r²SCAN gives CaHgPb in P6$_{3}$/mmc, hexagonal a states at the Fermi level of 0.31 per eV per atom. r²SCAN gives EuNi2As2 in I4/mmm a states at the Fermi level of 0.59 per eV per atom.